Simulation summary

With ωB97M-V/SMD//B3LYP-D4, we obtain for the TS3 structure on the Hf–O cleavage pathway of HfF3-OHf(OH)3 (a molecular model of HfO2) reacting with H3PO4 in water (3 further explicit waters, etchant at 1 mol/L, a path on which the metal first binds the new group; at this point: Hf-O breaks) a Hf(central)–O(leaving) Wiberg index of 0.06, an IAO atomic charge at the Hf centre of 1.92 e and an IAO atomic charge on the departing O atom of -0.79 e.
With ωB97M-V/SMD//B3LYP-D4, we obtain for the second transition state in the aqueous cleavage of the Hf-O bond of Hf(OH)3-OTi(OH)3 (a cluster model of doped or mixed HfO2) by H2O2 (keeping its O-O bond) (3 further explicit waters, etchant at 1 mol/L, a path on which the metal first binds the new group; at this point: H transfer) a Hf(central)–O(leaving) Wiberg index of 0.74, an IAO atomic charge at the Hf centre of 1.71 e and an IAO atomic charge on the departing O atom of -0.72 e.
With ωB97M-V/SMD//B3LYP-D4, we obtain for the third transition state in the aqueous cleavage of the Hf-O bond of Hf(OSiH3)2(OH)-OSiH3 (a cluster model of a silicate of Hf) by F⁻ (3 further explicit waters, etchant at 1 mol/L, a path on which the metal first binds the new group; at this point: Hf-O breaks) a Hf(central)–O(leaving) Wiberg index of 0.05, an IAO atomic charge at the Hf centre of 1.76 e and an IAO atomic charge on the departing O atom of -0.89 e.